Calculated properties

[r2SCAN ΔSCF on r2SCAN+rVV10 geometries] (101) surface of α-cristobalite SiO2 bearing 2.4 trimethylsiloxy and 2.4 OH groups per square nanometer, C atom (in a molecule with no bond to the surface; bonded to H and 2 N; C-N 1.32 to 1.34 Å) of intact adsorbed 1,2,4-triazole, coverage 0.61 per nm² (remark: its lab check passed, but had no case like this; one of several forms of this termination): C 1s binding energy (referenced to the vacuum level of the adsorbate-free surface, calibrated to one measured line) = 291.71 eV